{"compound": "titanium (Ti)", "space_group": "P6_3/mmc, No. 194", "system": "slip by 1/3[-12-10] on the (10-10) plane, 2% biaxial compressive strain in the plane", "method": "r²SCAN", "remark": "not checked against measurements; this method probably overstates the magnetism; the true top may lie between two points", "γus (normal relaxation only) [mJ/m²]": 199, "position of the unstable stacking fault as a fraction of the slip vector (normal relaxation only)": 0.3, "maximum restoring stress, relaxation along the plane normal only [GPa]": 3.99}